Ge₄IrLa₂Ni₃ (space group P4̄m2) / GGA-PBEsol / density of states within about 0.4 eV of the Fermi energy 0.574 states/eV per atom / electron spin polarization in an energy window around E_F 0.28 % / largest atomic spin magnetic moment 0.102 Bohr magnetons
Ti4Co7Ge6 (space group Im-3m) / HLE17 / density of states within about 0.4 eV of the Fermi energy 0.869 states/eV per atom
Ca2InBi5 (space group I4/mmm) / AM05 / density of states within about 0.4 eV of the Fermi energy 0.505 states/eV per atom
MoSi₄TiW₂ (space group Pmm2) / BEEF-vdW / density of states within about 0.4 eV of the Fermi energy 0.515 states/eV per atom
Pt₂Si₂Zn (space group C2/m) / GGA-PBEsol / density of states within about 0.4 eV of the Fermi energy 0.271 states/eV per atom / Voigt–Reuss–Hill shear modulus 62.08 GPa / E_Hill 165.1 GPa / Poisson's ratio (Voigt–Reuss–Hill average) 0.330
Si₃Ti₅ (space group I4/mcm), germanium substitutional on silicon (10-fold site), 1-in-12 replacement / GGA-PBEsol / density of states within about 0.4 eV of the Fermi energy 1.018 states/eV per atom
RuB (space group Immm), Fe substituting for Ru, 12.5% Fe / r²SCAN+SOC / density of states within about 0.4 eV of the Fermi energy 0.343 states/eV per atom
PZr (space group R3m), sulfur substitutional on phosphorus (site 2 of 2), 1-in-14 replacement / r²SCAN+SOC / density of states within about 0.4 eV of the Fermi energy 0.308 states/eV per atom
Hf7ZrN8 (space group P-1), O substituting for N (site 3 of 4), 1 in 16 / GGA-PBEsol / density of states within about 0.4 eV of the Fermi energy 0.306 states/eV per atom
N₈Sc₅Ti₃ (space group R3̄m) / DFT-LDA / density of states within about 0.4 eV of the Fermi energy 0.260 states/eV per atom
Co₂Ga₉Sr (space group P6/mmm), iron substitutional on cobalt, 1-in-4 replacement / vdW-DF2 / density of states within about 0.4 eV of the Fermi energy 0.411 states/eV per atom
Pd₂Ti (space group I4/mmm), gallium substitutional on palladium, 1-in-18 replacement / HSE / density of states within about 0.4 eV of the Fermi energy 0.370 states/eV per atom
Mo₃Ru (space group Pm3̄n) / HSEsol / density of states within about 0.4 eV of the Fermi energy 0.851 states/eV per atom
FePtRuV (space group Pmmm) / GGA-PBEsol (remark: doubtful) / density of states within about 0.4 eV of the Fermi energy 0.886 states/eV per atom / electron spin polarization in an energy window around E_F -19.82 % / largest atomic spin magnetic moment 1.798 Bohr magnetons
IrNi₃Y₂ (space group R3̄m) / DFT-LDA / density of states within about 0.4 eV of the Fermi energy 0.825 states/eV per atom
Fe₁₁Si₅ (space group Pm3̄m), tin substitutional on iron (next to 8 Fe), 4.55% Sn substitution / rVV10 / density of states within about 0.4 eV of the Fermi energy 0.731 states/eV per atom / electron spin polarization in an energy window around E_F 39.00 % / total spin magnetic moment of the cell 20.18 Bohr magnetons / largest atomic spin magnetic moment 2.611 Bohr magnetons
Al₂La₃O₇ (space group I4/mmm), tin substitutional on aluminum, 1-in-8 replacement / HSE / density of states within about 0.4 eV of the Fermi energy 0.097 states/eV per atom
Al₄Fe₈U (space group C2/m) / OFR2 (remark: doubtful) / density of states within about 0.4 eV of the Fermi energy 0.949 states/eV per atom / electron spin polarization in an energy window around E_F -21.22 % / largest atomic spin magnetic moment 2.064 Bohr magnetons
AlCuRh₁₄ (space group P4/mmm) / vdW-DF3-opt1 / density of states within about 0.4 eV of the Fermi energy 1.308 states/eV per atom
AuLa₂Pd₃Sb₄ (space group C222), arsenic substitutional on antimony (site 2 of 3), 1-in-12 replacement / SG4 / density of states within about 0.4 eV of the Fermi energy 0.367 states/eV per atom
beta-MoB2 (space group R-3m), Zn substituting for Mo, 1 in 8 / BEEF-vdW / density of states within about 0.4 eV of the Fermi energy 0.251 states/eV per atom
Ag₂Cu₅Ni (space group R3m), lithium substitutional on copper (site 2 of 5), 20% Li substitution / DFT-LDA / density of states within about 0.4 eV of the Fermi energy 0.456 states/eV per atom / total spin magnetic moment of the cell 0.000 Bohr magnetons / largest atomic spin magnetic moment 0.000 Bohr magnetons
Cu₅Sc (space group F4̄3m) / r²SCAN / density of states within about 0.4 eV of the Fermi energy 0.517 states/eV per atom
Mo₃Se₂Te₆Ti (space group P3m1), neutral selenium vacancy (next to 3 Mo), 36-site supercell / rev-vdW-DF2 / density of states within about 0.4 eV of the Fermi energy 0.449 states/eV per atom
Fe₃Mn₂Ni₈Pt₃ (space group Pm), silver substitutional on manganese (next to 1 Fe, 1 Mn, 8 Ni and 2 Pt), 1-in-4 replacement / GGA-PBEsol / density of states within about 0.4 eV of the Fermi energy 0.973 states/eV per atom / electron spin polarization in an energy window around E_F -24.19 % / total spin magnetic moment of the cell 38.51 Bohr magnetons / largest atomic spin magnetic moment 3.444 Bohr magnetons
CaCu₄In₈ (space group C2/m), neutral copper-on-indium antisite defect (10-fold site), 26-site supercell / HSEsol / density of states within about 0.4 eV of the Fermi energy 0.279 states/eV per atom
Ba₂Ga₄Pt₅ (space group Fmmm), neutral platinum vacancy (site 1 of 3), 33-site supercell / GGA-PBEsol / density of states within about 0.4 eV of the Fermi energy 0.402 states/eV per atom
Ni₂Sc₂Si (space group Immm), gallium substitutional on silicon, 25% Ga substitution / r²SCAN+rVV10 / density of states within about 0.4 eV of the Fermi energy 0.690 states/eV per atom
Al₄CoRu₃ (space group P4/mmm), nickel substitutional on cobalt, 1-in-4 replacement / optB86b-vdW / density of states within about 0.4 eV of the Fermi energy 0.679 states/eV per atom
NbCo4Cu (space group F-43m), Zn substituting for Co, 1 in 16 / r²SCAN+rVV10 / density of states within about 0.4 eV of the Fermi energy 0.868 states/eV per atom / electron spin polarization in an energy window around E_F -41.65 % / largest atomic spin magnetic moment 1.709 Bohr magnetons
Al₄Co₂TaTi (space group Pmm2) / GGA-PBEsol / density of states within about 0.4 eV of the Fermi energy 0.534 states/eV per atom
LaPt₂SiZn (space group P4/nmm), neutral interstitial carbon atom, 30-site supercell / r²SCAN+D3(BJ) / density of states within about 0.4 eV of the Fermi energy 0.518 states/eV per atom